r²SCAN+rVV10 gives an O vacancy near the interface of amorphous HfO2 on single-layer WS2 (3-coordinated site (all Hf) in amorphous HfO2, 5.1 Å away from interface 2) (remark: one site in one model; one charge is only metastable; the defect moves or rebonds away from this site; not converged with the cell's size; a lower structure may be missing; the same calculation in HSE06 missed its lab check) a transition level above valence band of monolayer WS2 (+2/+1) of 4.73 eV and a transition level above valence band of monolayer WS2 (+2/0) of 3.40 eV.